First-principles data

Q: What does PET-OMat-S (machine-learned potential) give for GeSi2 (P3m1)?
A: The min. optical phonon freq. at Γ (imag. as negative) is 51.13 cm⁻¹.